Computed values

A free-standing 1.04 nm thick (100) film of RuAl (Pm-3m) (7 atomic layers, both faces Al-terminated) was studied in DFT-r2SCAN (remark: not checked against measurements), where its per-atom excess energy E_exc vs. bulk (0 K, extra atoms vs. Al metal) equals 0.104 eV/atom and its 0 K surface excess energy per nominal area with a metallic Al reservoir for off-stoichiometric atoms equals 0.66 J/m².
Within PBEsol on rescaled r²SCAN geometries, a freestanding [100]-oriented nanowire, 0.95 nm in diameter, of orthorhombic iridium monosilicide (Pnma) (wire stoichiometry Ir14Si14, 28 atoms in the 1D unit cell) (remark: not checked against measurements) is found to have an excess energy with respect to bulk at 0 K of 0.830 eV/atom and a (E − E_bulk)/A at 0 K (A the nominal surface area) of 2.25 J/m².